reaction AlCpI* → Al(Cp)* + I* on Al-terminated γ-TiAl(110) / harmonic transition-state theory on optB88-vdW//rev-vdW-DF2 (remark: the same calculation in rev-vdW-DF2 missed its lab check on barriers) / log10 of the forward rate constant in s⁻¹ at 200 °C: 11.7 / log10 of the forward rate constant in s⁻¹ at 300 °C: 11.8 / log10 of the forward rate constant in s⁻¹ at 400 °C: 11.9 / log10 of the reverse rate constant in s⁻¹ at 300 °C, per site at unit coverages: 12.6
Si–O bond cleavage in Si(OH)3-OSn(OH)3 (tin silicate cluster model) by H3PO4 in aqueous solution, associative pathway, 3 additional explicit waters, etchant concentration 1 mol/L / LC-ωPBE-D3(BJ)/SMD//B3LYP-D4 (remark: this method missed its lab check; includes the metal's uptake of water; the metal may hold too few waters; forms with a further bridge, which can be much lower, were left out) / ΔG for forming the fourth intermediate, an adduct, from the isolated reactants at 25 °C: 10.4 kJ mol⁻¹ / Gibbs energy ΔG of the post-reactive complex relative to the reactants at infinite separation (25 °C): -35.2 kJ mol⁻¹
bare Ir(111), C atom (bonded to 3 H and Pt; C-Pt 2.05 Å) of intact adsorbed Pt(MeCp)Me3, coverage 0.98 per nm² / r²SCAN on r²SCAN+rVV10 geometries / C Bader charge (ground state): -0.13 e
gas-phase dissociative ionization e⁻ + NEtMe → NEt + CH3⁺ + 2 e⁻, parent molecule: ethylmethylaminyl radical / r²SCAN-D4//ωB97X-D3(BJ) (remark: not checked against measurements) / reaction threshold energy from thermochemistry at 0 K: 13.08 eV
bare MgO(100) surface, surface Mg atom (bonded to 5 O, and to Cl of the adsorbate; 0.1 Å above the adsorbate-free surface's top heavy atom; one of 2 alike) beside intact adsorbed SiH2Cl2, 0.71 nm⁻² coverage / r²SCAN ΔSCF on r²SCAN+rVV10 geometries (remark: its lab check passed, but had no case like this; a bond of the surface opens) / E_B(Mg 2p3/2) − E_B(substrate Mg 2p3/2): 0.73 eV / Mg 2p3/2 initial-state shift vs. the substrate line: 0.56 eV / core-hole screening contribution to the Mg 2p3/2 BE shift relative to the substrate signal: 0.17 eV
otherwise H-terminated Si(111), reaction SiH3CH3(g) → SiH2CH3* + H* (dissociative adsorption) at two neighbouring top atoms (bare Si and bare Si), A = 1.15 nm² per surface cell / r²SCAN+rVV10 / transition-state interatomic distance of the Si–Si bond made in the reaction: 3.31 Å / transition-state interatomic distance of the H–Si bond made in the reaction: 1.77 Å / d(Si–H) at the TS (bond cleaved): 1.62 Å / minimum possible magnitude of the imaginary frequency at the saddle point: 64 cm^-1
a-InZnO (In:Zn = 5:1), O atom (bonded to 4 In; 3.49 Å from the defect) at interstitial H (charge -1; as a hydroxyl; nearest metals In at 2.6 Å, In at 2.7 Å, In at 2.8 Å, In at 2.9 Å and In at 2.9 Å) / HSE06 on r²SCAN geometries (remark: such values missed their lab check; a learned potential made the glass; it may ionize in a larger cell; metals trap two of the electrons, and in HSE06 such forms are almost never as stable as charge +1; includes a lasting rearrangement of the glass) / NQCC C_Q for ¹⁷O: 1.06 MHz
gaseous AlH3(NHMe2), name: (dimethylamine)trihydridoaluminium / binary-encounter-Bethe (BEB) theory on Hartree-Fock orbitals with an ωB97M-V threshold (remark: not checked against measurements) / total ionisation cross section σ_ion for 70 eV electrons: 12.2 Å² / total ionisation cross section σ_ion for 100 eV electrons: 11.6 Å² / total ionisation cross section σ_ion for 200 eV electrons: 8.95 Å² / total ionisation cross section σ_ion for 500 eV electrons: 5.13 Å² / total ionisation cross section σ_ion for 1000 eV electrons: 3.08 Å²